r²SCAN+rVV10 predicts that Ba3Th3Au6Sb8 in R3 has a calculated band gap of 0.85 eV.
HSE06 gives LiMgGa2AlTe4 in P21/c, monoclinic a calculated band gap of 0.00 eV.